First-principles data

With RPBE ΔSCF on r2SCAN+rVV10 geometries, we obtain for a surface Ni atom (bonded to 4 Si, and to Cl of the adsorbate; 0.2 Å above the adsorbate-free surface's top heavy atom) beside reacted SiMe2Cl2 (split into C2H6ClSi (on Ni and Si) and Cl (on Si)) on clean NiSi(010) (Pnma setting, b the shortest axis) (0.89 nm⁻² coverage) (remark: its lab check passed, but had no case like this; the thin slab distorts; the surface is metastable, as it has a lower form; other products may be lower) a core-level Ni 2p3/2 binding-energy shift (relative to the substrate's own line) of -0.89 eV.